Computed values

We ran DFT-r2SCAN on ordered Hf0.5Ti0.5Se2 [Pmn21] (lattice fixed to that of HfTiS4) and found that its density of states within about 0.4 eV of the Fermi level is 0.254 states/eV per atom.
When TaPd3 [R-3m] is calculated with BLYP, the density of states within about 0.4 eV of the Fermi level is 1.373 states/eV per atom.
When Hf2SnVSe8 [P3m1] is calculated with MS1, the density of states within about 0.4 eV of the Fermi level is 0.220 states/eV per atom, the spin polarisation near the Fermi level is 57.43 % and the largest spin moment on one atom is 1.614 μB.
When 9R-barium ruthenate (-1.2% [11-20] uniaxial strain) is calculated with r2SCAN+SOC (remark: doubtful: the average over energy may be far from the value at the Fermi level itself, and can even change the other way), the density of states within about 0.4 eV of the Fermi level is 0.577 states/eV per atom.